Task: estimate the r2SCAN result for CrB-type YCo.
Answer: enthalpy of formation -0.1 eV atom⁻¹

Task: estimate the HSE06 result for H1 S1 Si1 in #148.
Answer: calculated VBM–CBM gap 4.0 eV

Q: What does PBE give for Cs1 Te3 V1 in #194?
A: The density is 5.18 g/cm3, the energy above the convex hull of competing phases is 26 meV/atom, the cohesive energy (E_coh) is 3.19 eV atom⁻¹ and the DOS at EF is 1.04 per eV per atom.

Q: What does r2SCAN give for Al8 Cu1 Ni4 in #166?
A: The volume is 14 Å3/atom.

Q: What does diffusion Monte Carlo on cohesion (with LDA's fixed nodes, against r²SCAN) give for MgBe2As2 in P-3m1?
A: The diffusion Monte Carlo correction to the cohesive energy is -0.22 eV atom⁻¹.

Task: estimate the r2SCAN result for BaRu2Sb2 in I4/mmm.
Answer: net magnetization 0.0 Bohr magnetons per atom

Experiment gives O1 Rb2 (cubic, Fm-3m) a density of 4 g/cm³ (298 K).
Task: estimate the vdW-DF3-opt2 result for O1 Rb2 in #166.
Answer: density 3.68 g/cm3 and energy above the convex hull of competing phases 34 meV/atom

Task: estimate the r2SCAN result for Be1 Mo3 in #63.
Answer: shear modulus 135 GPa and modulus of elasticity in tension 344 GPa